First-principles data

Formula & Space group & Method & E_onset (α = 10 μm⁻¹) [eV] & Reflectance at 589 nm [%] & Refractive index at 589 nm & Im(ñ) at 589 nm & Refractive index at 193 nm & Im(ñ) at 193 nm \\
\hline
InAl4As2Sb3 & Cm & mTASK & 3.086 & 25.47 & 3.037 & 0.031 & 1.643 & 2.773 \\
ZrMo2O8 & C2/c & B3PW91 & 5.014 & 14.17 & 2.208 & 0.000 & 2.750 & 1.460 \\
MgGeP2 & Fdd2 & mBJ & 2.923 & 25.69 & 3.056 & 0.000 & 1.870 & 2.340 \\
Cs2MgZnAg2S4 & C222 & DFT (r2SCAN) & 3.627 & 15.64 & 2.308 & 0.000 & 1.903 & 1.305 \\